First-principles data

Al2Ti [Cmmm], 0.2 at.% excess Al, with the a axis shorter than b by RPBE + dilute-defect thermodynamics (remark: the same calculation in r2SCAN missed its lab check on diffusion in compounds; a lower path may exist) → effective activation energy at 300 °C of diffusion by the Ti vacancy, formation plus migration (along c) 3.53 eV, effective activation energy at 300 °C of diffusion by the divacancy, formation plus migration (along c) 3.96 eV